Computed values

PBEsol on HSE06 geometries run on wurtzite AlN in P6₃mc, no. 186, Si_Al-V_N associate, charge -3, spin 1/2, about Cs symmetry, nucleus: Al with 4 N at 1.83 to 2.03 Å, 2.77 Å from the atom with the most spin (remark: the sign means little, as η is near 1) finished: quadrupole coupling eQVzz/h of ²⁷Al = 8.65 MHz
HSE06 run on α-Al₂O₃ in R-3c, no. 167, Mg_Al-Y_Al associate, charge 0, spin 1/2, about C1 symmetry, nucleus: Al with 6 O at 1.85 to 1.96 Å, 1.96 Å from the atom with the most spin finished: quadrupole coupling eQVzz/h of ²⁷Al = 5.11 MHz, field-gradient asymmetry η = 0.57, net spin on the atom (in its Voronoi cell) = 0.001 electrons, net s spin on the atom (in its PAW sphere) = -0.001 electrons, net d spin on the atom (in its PAW sphere) = 0.001 electrons